First-principles data

formula  symmetry  functional  result
orthorhombic RhY6S4  Cmcm  r²SCAN  A^U 0.30
monoclinic HgPbK2I4  C2/m  r2SCAN+rVV10  Hg-site V_zz -7.83 ×10²¹ V/m²; Hg quadrupolar asymmetry parameter η_Q 0.46; modulus of the mercury nuclear quadrupole coupling e²Qq/h 73.3 MHz; highest ν_NQR(Hg) 37.9 MHz